We ran HSE06 on MnCo₂Mg₃ (P4/mmm, No. 123) and found that its magnetic moment is 1.3 μB/atom.
When HfPdFeGa (I4̄m2, No. 119) (+1.2% shear deformation between [001] and [110]) is calculated with PBEsol, the magnetic moment is 0.0 μB/atom.
We ran HSE06 on PbPr2Sc2O7 (I4/mmm) (at 6 GPa) and found that its magnetic moment is 0.3 μB/atom.
We ran r2SCAN on SrFe2O4 (Imma) and found that its magnetic moment is 0.0 μB/atom.
When C₆H₈Cl₆Cu₂N₄ (P1̄, No. 2) (-2.4% (001) biaxial strain) is calculated with HSE06+D3(BJ) (remark: not the ground state), the magnetic moment is 0.1 μB/atom.
We ran HSE12 on PuNTe (P4/nmm, No. 129) (+3% (001) biaxial strain) and found that its magnetic moment is 1.1 μB/atom.
We ran optB88-vdW on VMnIrRh (Pmmm) (+4.5% biaxial strain in the (001) plane, other dimensions held) (remark: doubtful) and found that its magnetic moment is 0.4 μB/atom.
We ran vdW-DF2 on ordered VS₁.₅Se₀.₅ (P3m1, No. 156) (with the lattice vectors of Cr₂S₃Se) and found that its magnetic moment is 0.3 μB/atom.
When Ta₂Pt₉Ni (P4/mmm, No. 123) is calculated with HISS, the magnetic moment is 0.1 μB/atom.
When Co₇Pt (Fm3̄m, No. 225) is calculated with rMGGAC, the magnetic moment is 1.7 μB/atom.
When VPdTe₄ (Cm, No. 8) is calculated with optB88-vdW, the magnetic moment is 0.2 μB/atom.
We ran r2SCAN on CoNi₄Ru₃ (Cmm2, No. 35) and found that its magnetic moment is 0.5 μB/atom.